Computed values

* ZnNiSb₂O₅ [P1̄, no. 2]: r2SCAN+U+rVV10 energy of formation -1.41 eV/atom